## Sc6Au5Ga (Cmmm)
vdW-DF3-opt1 results
electronic density of states near the Fermi level (within about 0.4 eV): 0.795 states/eV per atom